ZnMn$_{2}$Se$_{4}$ (space group Fd$\bar{3}$m), transition: Curie / PBE linear response, Monte Carlo / Curie temperature by linear response 267 K
V$_{2}$O$_{5}$ (space group C2/m), no spin / r2SCAN+rVV10 / formation energy -2.46 eV/atom; vs measured: V2O5 (Pmmn): formation enthalpy -373 kcal/mol, or -2.31 eV/atom (298 K)
LaBiOSe$_{2}$ (space group P2$_{1}$/m) / r2SCAN+D4 / formation energy -1.94 eV/atom
CsNiVF$_{6}$ (space group Imma) / r2SCAN+U / volume 15.5 Å³/atom
Mn2O(SO4) (space group C2/m) / r2SCAN+U / density 3.32 g/cm³ / energy above competing phases 38 meV/atom
K$_{2}$BaOsO$_{6}$ (space group R$\bar{3}$) / DFT-r2SCAN / density 4.97 g/cm³ / cohesive energy 4.67 eV/atom
InF$_{3}$ (space group Fd$\bar{3}$m) / DFT-PBE / formation energy -2.48 eV/atom; vs measured: InF3 (R-3c): formation enthalpy -1189 kJ/mol
NaPbLaO$_{4}$ (space group Pmc2$_{1}$) / DFT-r2SCAN / net magnetic moment 0.00 μB/atom